tetragonal praseodymium rhodium germanide (PrRh₂Ge₂) (I4/mmm) by r2SCAN -> energy released on reaction with solid magnesium 0.16 eV per Mg atom, first-step mass gain due to Mg uptake 24.7 %